DFT results

DFT (r2SCAN) gives Nb₅ZnSn₃ (P6₃/mcm) an EFG tensor eigenvalue Vzz for Zn of -0.57 ×10²¹ V/m², a quadrupole asymmetry parameter for zinc of 0.00, a Zn quadrupolar coupling constant CQ (absolute value) of 1.68 MHz, a Zn NQR frequency ν_NQR (highest line) of 0.504 MHz, an EFG tensor eigenvalue Vzz for Sn of 8.04 ×10²¹ V/m² and a quadrupole asymmetry parameter for tin of 0.81.
DFT (r2SCAN) predicts that La₂YPd₂AgIn₃ (Amm2) has an EFG tensor eigenvalue Vzz for La of -4.03 ×10²¹ V/m², a quadrupole asymmetry parameter for lanthanum of 0.69, a La quadrupolar coupling constant CQ (absolute value) of 20.1 MHz, a La NQR frequency ν_NQR (highest line) of 4.09 MHz, an EFG tensor eigenvalue Vzz for Y of 2.38 ×10²¹ V/m² and a quadrupole asymmetry parameter for yttrium of 0.57.